Calculated properties

MgPt [P63/mmc] by r2SCAN → shear modulus 31.5 GPa, Young's modulus 87.4 GPa
AgSc₁₅O₁₅(SeO₃)₇(SeO₄) [P1] by r2SCAN → shear modulus 43 GPa, Young's modulus 110 GPa
LiSm₂Ni₂ intermetallic [P4/mbm] by PBEsol → shear modulus 24 GPa, Young's modulus 64 GPa
Ti3Os5Ge2 [R-3m] by r2SCAN → shear modulus 141 GPa, Young's modulus 361 GPa
Tl₄Al₂SiTe₂S₅ [P1̄] by r2SCAN → shear modulus 5 GPa, Young's modulus 14 GPa
CuCo₂O₃(OH) [P2₁/m] by r²SCAN+U → shear modulus 71 GPa, Young's modulus 186 GPa
Li₃RaBa₂Y₂BiO₉ [C222₁] by r2SCAN → shear modulus 42 GPa, Young's modulus 109 GPa
W₂Re₅CN₂ [P6̄m2] by r2SCAN → shear modulus 205 GPa, Young's modulus 526 GPa